rhombohedral V₃Mo₃Sb₂ (R32), (101̄0) slab, film thickness 8.1 Å by DFT-HSE06 (remark: doubtful: it includes the strain energy of another functional's geometry) → surface energy γ 2.14 J/m²